First-principles data

Q: What does HSE give for Ta substituting for Sc in Rh5Sc2B2Ge (space group P4/mbm) (1/8 substitution) (remark: doubtful)?
A: The substitution energy is 2.03 eV.

Q: What does r²SCAN give for Ru substituting for Co in manganese cobalt germanide (MnCoGe) (space group P6_3/mmc) (1/12 substitution) (remark: doubtful)?
A: The substitution energy is -0.01 eV.

Q: What does SCAN+rVV10 give for W substituting for Hf (site 3 of 3) in hafnium niobium molybdenum nitride (Hf3NbMo2N6) (space group R3) (1/12 substitution) (remark: doubtful: it includes the strain energy of another functional's geometry)?
A: The substitution energy is 2.79 eV.

Q: What does WC give for In substituting for Sn (next to 4 S and 2 Te) in PtSn3S6Te2 (space group Cm) (1/12 substitution) (remark: doubtful: it includes the strain energy of another functional's geometry)?
A: The substitution energy is 0.04 eV.

Task: estimate the r2SCAN+SOC result for Al substituting for Mo in gamma-molybdenum monocarbide (1/18 substitution).
Answer: substitution energy 2.84 eV

Task: estimate the r²SCAN result for C substituting for B in SrPt2B (space group P3212) (1 in 9).
Answer: substitution energy 1.53 eV

Task: estimate the rMS-RPBEl result for Cl substituting for F (site 4 of 5) in sodium zirconium vanadium fluoride (NaZr2VF11) (space group C2/m) (1/22 substitution) (remark: doubtful: it includes the strain energy of another functional's geometry).
Answer: substitution energy 2.67 eV

Q: What does BLYP+D3 give for Ga substituting for Hg in magnesium cadmium mercury selenide (Mg2CdHgSe4) (space group I-42m) (1/4 substitution) (remark: doubtful: it includes the strain energy of another functional's geometry)?
A: The substitution energy is -0.33 eV.

Task: estimate the LDA result for Ag substituting for Pb (11-fold site) in Ba3Pb5 intermetallic (space group Cmcm) (1/20 substitution) (remark: doubtful: it includes the strain energy of another functional's geometry).
Answer: substitution energy 1.14 eV

Q: What does PET-OMat-S (machine-learned potential) give for Sc substituting for Y (next to 6 Te) in Y5PtTe4 (space group Fmmm) (1 in 15)?
A: The substitution energy is 0.55 eV.

Q: What does vdW-DF3-opt2 give for Au substituting for Ti in 211 MAX phase AlTi2C (1/16 substitution) (remark: doubtful: it includes the strain energy of another functional's geometry)?
A: The substitution energy is 3.25 eV.

Task: estimate the MS-B86bl result for Al substituting for Cr (4-fold site) in chromium carbide (Cr23C6) (space group Fm-3m) (1/23 substitution) (remark: doubtful: it includes the strain energy of another functional's geometry).
Answer: substitution energy -0.13 eV

Q: What does PET-OMat-S (machine-learned potential) give for P substituting for Si (site 2 of 3) in ordered Ge0.125Si0.875 (space group I-42m) (1/28 substitution)?
A: The substitution energy is 0.10 eV.

Task: estimate the GGA-PBEsol result for Au substituting for Ag in Ru6CoAg intermetallic (space group P4/mmm) (1/4 substitution).
Answer: substitution energy -0.77 eV

Q: What does HSE give for Mo substituting for Ge (site 2 of 3) in CaGe2O5 (space group P-1) (1/12 substitution)?
A: The substitution energy is -0.45 eV.

Q: What does r2SCAN+D3(BJ) give for Bi substituting for Mo (site 1 of 2) in zirconium tantalum molybdenum sulfide (ZrTaMo2S8) (space group Pmm2) (1/4 substitution)?
A: The substitution energy is 3.87 eV.